Calculated properties

## zinc blende GaN with Yb on 8.33% of the cation sites, stress-free, one quasi-random Ga44Yb4N48 cell
r2SCAN+rVV10 results
V/N_cation: 23.44 Å^3

## wurtzite AlN with 8.33% La on the cation sublattice, (0001) film at +1% biaxial strain, one quasi-random Al44La4N48 cell, uniform polarization reversal through the layered hexagonal structure
r2SCAN+rVV10 results
cell volume per cation at the saddle point: 20.74 Å^3
ratio of lattice constants c/a at the transition state: 1.446
computed energy band gap (at the transition state): 2.88 eV

## layered hexagonal (held flat) AlN, clamped to the wurtzite phase's (0001) plane at +1% biaxial strain
r2SCAN+rVV10 results
V/N_cation: 18.46 Å^3
c/a ratio: 1.384
mean in-plane stress (tensile positive): -28.0 GPa

## Pca2₁ ZrO₂ with 6.25% Sc on cation sites, compensated by vacancies on 1.56% of O sites, clamped to the polar phase's (111) plane at -2% biaxial strain, in its own lowest orientation, one quasi-random Zr30Sc2O63 cell
r2SCAN+rVV10 results
V/N_cation: 33.15 Å^3
mean in-plane stress (tensile positive): -7.8 GPa

## wurtzite AlN with 8.33% B on the cation sublattice, (0001) film at -3% biaxial strain, one quasi-random Al44B4N48 cell, lowest unconstrained path found for polarization reversal in 48 formula units
r2SCAN+rVV10 results
cell volume per cation at the saddle point: 19.50 Å^3
ratio of lattice constants c/a at the transition state: 1.720
computed energy band gap (at the transition state): 4.75 eV

## Al₀.₆₇Sc₀.₃₃N in the sodium chloride structure with Zn occupying 18.8% of the cation positions and 6.25% of the N positions left vacant to balance the charge, stress-free, one quasi-random Al23Sc16Zn9N45 cell
r2SCAN+rVV10 results
V/N_cation: 19.44 Å^3

## polar orthorhombic (Pca21) Hf0.5Zr0.5O2 with Ce on 18.8% of the cation sites, stress-free, one quasi-random Hf13Zr13Ce6O64 cell, uniform polarization reversal with the polar and spacer layers swapping roles
r2SCAN+rVV10 results
cell volume per cation at the saddle point: 34.90 Å^3
computed energy band gap (at the transition state): 2.44 eV

## t-phase HfO₂ (space group P42/nmc) with 6.25 cation% Sc and 6.25 cation% Nb, stress-free, one quasi-random Hf28Sc2Nb2O64 cell
r2SCAN+rVV10 results
V/N_cation: 33.03 Å^3

## Pca2₁ HfO₂ with 18.8% Sb on cation sites, compensated by vacancies on 4.69% of O sites, stress-free, one quasi-random Hf26Sb6O61 cell, uniform polarization reversal with the polar and spacer layers swapping roles
r2SCAN+rVV10 results
remark: another path to the same state is lower
cell volume per cation at the saddle point: 35.29 Å^3
computed energy band gap (at the transition state): 2.97 eV

## wurtzite Al₀.₇₅Sc₀.₂₅N with 16.7% La on the cation sublattice, (0001) film at 0% biaxial strain, one quasi-random Al28Sc12La8N48 cell, lowest unconstrained path found for polarization reversal in 48 formula units
r2SCAN+rVV10 results
cell volume per cation at the saddle point: 25.95 Å^3
ratio of lattice constants c/a at the transition state: 1.574
computed energy band gap (at the transition state): 2.39 eV

## wurtzite polymorph of GaN, (0001) film at +1% biaxial strain, lowest unconstrained path found for polarization reversal in 48 formula units
r2SCAN+rVV10 results
cell volume per cation at the saddle point: 23.32 Å^3
ratio of lattice constants c/a at the transition state: 1.630
computed energy band gap (at the transition state): 2.14 eV

## tetragonal (P42/nmc) ZrO2 with Be on 3.12% of the cation sites and compensating vacancies on 1.56% of the O sites, clamped to the polar phase's (001) plane at 0% biaxial strain, in its own lowest orientation, one quasi-random Zr31BeO63 cell
r2SCAN+rVV10 results
remark: the tetragonal cell is distorted, and is tetragonal only on average
V/N_cation: 33.92 Å^3
mean in-plane stress (tensile positive): 2.1 GPa

## antipolar Pbca-Hf₀.₅Zr₀.₅O₂ with 6.25% of the host cations replaced by yttrium and 1.56% of the oxygen sites left vacant to compensate, clamped to the polar phase's (111) plane at -2% biaxial strain, in its own lowest orientation, one quasi-random Hf15Zr15Y2O63 cell
r2SCAN+rVV10 results
V/N_cation: 32.90 Å^3
mean in-plane stress (tensile positive): -8.0 GPa

## wurtzite GaN with 8.33% Y on the cation sublattice, (0001) film at -2% biaxial strain, one quasi-random Ga44Y4N48 cell
r2SCAN+rVV10 results
V/N_cation: 22.93 Å^3
c/a ratio: 1.667
average internal cell parameter u, in units of c: 0.3731
mean in-plane stress (tensile positive): -8.2 GPa

## polar orthorhombic (Pca21) Hf0.5Zr0.5O2 with Sb on 12.5% of the cation sites and compensating vacancies on 3.12% of the O sites, stress-free, one quasi-random Hf14Zr14Sb4O62 cell, uniform polarization reversal with oxygen crossing the cation planes, through Pbcm
r2SCAN+rVV10 results
cell volume per cation at the saddle point: 33.52 Å^3
computed energy band gap (at the transition state): 2.64 eV

## polar o-HfO₂ with 6.25% of the cations replaced by Si, (111) film at +2% biaxial strain, one quasi-random Hf30Si2O64 cell, uniform polarization reversal through the tetragonal structure
r2SCAN+rVV10 results
remark: the polar phase is strongly distorted; the tetragonal structure is distorted
cell volume per cation at the saddle point: 33.60 Å^3
computed energy band gap (at the transition state): 4.92 eV